We ran HSE06-D3//r²SCAN+rVV10 on atomic N adsorbed on β-Si3N4(10-10) with 4.5 NH2 and 4.5 NH per nm² (coverage 0.76 per nm², reacted: N2H2 (with NH2 from the surface, on Si)) (remark: not checked against measurements; other products may be lower) and found that its adsorption energy of the reacted state relative to the gas-phase molecule (negative if exothermic) is -2.59 eV. We ran r²SCAN+rVV10 on SiH2(NHtBu)2 adsorbed on Ge(100)-(2×1), with one OH and one H on each dimer, and every OH on the same side of the row (coverage 0.39 per nm², reacted: split into SiC8H22N2O (with OH from the surface, unbound) and H (on Ge), 1 Si-H bond opened) (remark: not checked against measurements; other products may be lower) and found that its adsorption energy of the reacted state relative to the gas-phase molecule (negative if exothermic) is -1.60 eV. We ran ωB97M-V//r²SCAN+rVV10 on SiMeCl3 adsorbed on bare monoclinic HfO2(-111) (coverage 0.76 per nm², reacted: split into SiCH3Cl2 (on Hf and O) and Cl (on Hf), 1 Si-Cl bond opened) (remark: not checked against measurements; other products may be lower) and found that its adsorption energy of the reacted state relative to the gas-phase molecule (negative if exothermic) is -3.19 eV. When Si2Cl6 adsorbed on fluorinated bixbyite Y2O3(111), with 3.1 bridging F per nm² (coverage 0.52 per nm², reacted: split into Si2Cl5 (on O and Y) and Cl (on Y), 1 Si-Cl bond opened) is calculated with r²SCAN+rVV10 (remark: not checked against measurements; other products may be lower), the adsorption energy of the reacted state relative to the gas-phase molecule (negative if exothermic) is -4.63 eV. When trisilylamine adsorbed on fluorinated anatase TiO2(101), with 5.2 terminal F and 5.2 bridging F per nm² (coverage 0.86 per nm², reacted: split into Si3NH7F (with F from the surface, on F) and H2 (unbound), 2 Si-H bonds opened and 1 H-H bond formed) is calculated with r²SCAN+rVV10 (remark: not checked against measurements; electrons probably enter the slab's conduction band, so it's sensitive to the cell and method; other products may be lower), the adsorption energy of the reacted state relative to the gas-phase molecule (negative if exothermic) is -1.30 eV. We ran rev-vdW-DF2//r²SCAN+rVV10 on an atomic N adsorbate on a free-standing single layer of MoSe2 (coverage 0.66 per nm², reacted: SeN (with Se from the surface, on Mo)) (remark: not checked against measurements; other products may be lower) and found that its adsorption energy of the reacted state relative to the gas-phase molecule (negative if exothermic) is -3.23 eV. We ran HSE06-D3//r²SCAN+rVV10 on hexafluorobutadiene adsorbed on GaN(0001), with NH2 on three in four of the top Ga atoms and NH3 on the rest (coverage 0.95 per nm², reacted: split into C4H2NF5 (with NH2 from the surface, unbound) and F (on Ga), 1 C-F bond opened) (remark: not checked against measurements; the slab has an unscreened polarization field; other products may be lower) and found that its adsorption energy of the reacted state relative to the gas-phase molecule (negative if exothermic) is -2.19 eV. When Si2H6/Pd(111), clean surface (coverage 0.95 per nm², reacted: split into 2 × SiH (on Pd) and 4 × H (on Pd), 4 Si-H and 1 Si-Si bonds opened) is calculated with r²SCAN+rVV10 (remark: this method missed its lab check), the adsorption energy of the reacted state relative to the gas-phase molecule (negative if exothermic) is -5.93 eV. We ran rev-vdW-DF2 on (CH3)3SiCl* on an otherwise adsorbate-free Ru(10-10) facet (coverage 1.09 per nm², reacted: split into SiC2H6 (on Ru), CH3 (on Ru) and Cl (on Ru), 1 Si-C and 1 Si-Cl bonds opened) (remark: the same calculation in r2SCAN+rVV10 missed its lab check; other products may be lower) and found that its adsorption energy of the reacted state relative to the gas-phase molecule (negative if exothermic) is -2.68 eV. We ran ωB97M-V//r²SCAN+rVV10 on OH adsorbed on AlN(0001), with OH on three in four of the top Al atoms and H2O on the rest (coverage 1.00 per nm², reacted: OH2 (with H from the surface, unbound)) (remark: not checked against measurements; the slab has an unscreened polarization field; the surface is metastable, as it has a lower form) and found that its adsorption energy of the reacted state relative to the gas-phase molecule (negative if exothermic) is -0.48 eV. We ran r²SCAN+rVV10 on NF3 adsorbed on bare rutile SnO2(110) (coverage 0.78 per nm², reacted: split into NO (with O from the surface, unbound) and 3 × F (on Sn), 3 F-N bonds opened) (remark: not checked against measurements; depends on the slab's thickness; other products may be lower) and found that its adsorption energy of the reacted state relative to the gas-phase molecule (negative if exothermic) is -6.47 eV. When trimethylchlorosilane (TMCS) on a bare (100)-oriented ZrN substrate (coverage 0.73 per nm², reacted: split into SiC3H9 (on Zr) and Cl (on Zr), 1 Si-Cl bond opened) is calculated with vdW-DF2 (remark: the same calculation in r2SCAN+rVV10 missed its lab check; other products may be lower), the adsorption energy of the reacted state relative to the gas-phase molecule (negative if exothermic) is -1.95 eV.